Calculated properties

When Mg2NbN3 [C2/c, no. 15] is calculated with r2SCAN, the shear modulus G is 76 GPa and the modulus of elasticity is 197 GPa.
We ran HSE06 on Pr2SeS2 [P-3m1] (remark: 4f levels left out) and found that its calculated direct gap E_g^dir is 2.90 eV and its calculated band gap in the presence of spin-orbit coupling is 2.71 eV.